Calculated properties

- cubic KTl2GaF6 (Fm-3m, No. 225): DD-RSH-CAM with spin-orbit coupling computed bandgap energy 7.61 eV
- tetragonal Zn2GeSe4 (P-42m, No. 111): r2SCAN+rVV10 computed bandgap energy 1.13 eV
- monoclinic LiTlCaO3 (C2/m, No. 12): HSE06 computed bandgap energy 2.57 eV
- orthorhombic CaH2: DD-r2SCANH computed bandgap energy 5.07 eV
- orthorhombic YS2F (Cmmm, No. 65): HSE06 computed bandgap energy 0.95 eV
- tetragonal K2BaCl4 (I4/mmm, No. 139): HSE06 computed bandgap energy 6.43 eV
- Sc2O2S (P63/mmc): HSE06 computed bandgap energy 3.18 eV
- tetragonal Na2ZrHg3 (P4/mmm, No. 123): r2SCAN computed bandgap energy 0.00 eV
- beta-Na3SbS4: DD-RSH-CAM with spin-orbit coupling computed bandgap energy 4.01 eV
- tetragonal Na2Li7As3 (P4/mmm, No. 123): r2SCAN computed bandgap energy 1.39 eV
- monoclinic Ag2In2SiSe6 (Cc, No. 9): DD-RSH-CAM with spin-orbit coupling computed bandgap energy 1.81 eV [experiment: optical gap 1.72 eV (single crystal, 200 K)]
- monoclinic CaPbBr4 (P2_1/c, No. 14): HSE06 computed bandgap energy 3.79 eV
- cubic YbCl2 (Fm-3m, No. 225): DD-r2SCANH with spin-orbit coupling computed bandgap energy 3.80 eV
- orthorhombic K3Ag2Cl5 (Imm2, No. 44): DD-RSH-CAM with spin-orbit coupling computed bandgap energy 6.30 eV
- trigonal CsThCuAu3 (P3m1, No. 156): r2SCAN computed bandgap energy 0.00 eV
- trigonal LaGaGeI (P-3m1, No. 164): HSE06 computed bandgap energy 0.68 eV
- tetragonal CaMgSn (P4/nmm, No. 129): r2SCAN computed bandgap energy 0.09 eV
- monoclinic CsKCdPb (P2_1/m, No. 11): r2SCAN computed bandgap energy 0.26 eV
- monoclinic Tl4Sn2SiO3(PO4)2 (P2_1, No. 4): r2SCAN+rVV10 computed bandgap energy 1.96 eV
- cubic Li12SnSb3 (Pm-3m, No. 221): r2SCAN computed bandgap energy 0.00 eV
- Sr(PF6)Cl (P4/nmm): DD-r2SCANH with spin-orbit coupling computed bandgap energy 10.33 eV
- monoclinic CsBiGe2O6 (Pm, No. 6): HSE06 computed bandgap energy 4.68 eV
- Pb2BiO2 (P21/c): HSE06 computed bandgap energy 1.06 eV
- YbAg8 (I41/amd): r2SCAN computed bandgap energy 0.00 eV